Task: estimate the Stillinger-Weber (force field) result for Cd₈S₆SeTe (space group R3m) (-2% axial strain in the [0001] direction) (remark: without LO-TO splitting).
Answer: highest Γ-point phonon frequency 377 cm^-1

Task: estimate the DFT (r2SCAN) result for sodium tantalum oxide (Na₇TaO₆) (space group R3) (remark: without LO-TO splitting).
Answer: highest Γ-point phonon frequency 680 cm^-1

Q: What does SevenNet-0 (machine-learned potential) give for barium strontium oxide (Ba₂SrO₃) (space group Immm) (remark: without LO-TO splitting)?
A: The highest Γ-point phonon frequency is 309 cm^-1.

Q: What does SevenNet-0 (machine-learned potential) give for ordered Mg₁.₇₅Zn₀.₂₅Sn (space group P4̄3m) (constrained to the Mg₇ZnGe₄ lattice) (remark: without LO-TO splitting)?
A: The highest Γ-point phonon frequency is 311 cm^-1.